DFT results

formula  space group  theory  remark  ΔE_f [eV per atom]
Ti5MoCu2  I4/mmm  MACE-MPA-0 (machine-learned potential)  -  -0.08
Sr₂In₆Pb  P-3m1  r2SCAN meta-GGA  -  -0.39
WSb4  C2/c  rMS-RPBEl  -  0.32
CdSb₂  Pa-3  HSE06 hybrid DFT  doubtful: it includes the strain energy of another functional's geometry  0.18
Sc4AgCu2Zn  R-3m  r2SCAN+SOC  -  -0.31
RbCuInF6  P312  rSCAN  doubtful: it includes the strain energy of another functional's geometry  -2.49
NbMoCo₆  P4/mmm  DFT (PBEsol)  -  -0.08
Au₄Ge  P4/nbm  HSE06 hybrid DFT  -  0.09
VPt₄Se₈Te₂  P3m1  rVV10  -  -0.35
ScNi2Sb  Fm-3m  DFT-LDA  -  -0.62
ZrW2MoC4  C2/m  vdW-DF2  doubtful: the cells may differ in a second way, such as a distortion that only some of them made, so their differences needn't come from the stated change  -0.12
NaBaAgHfS₄  I-4  PET-OMat-S (machine-learned potential)  -  -1.34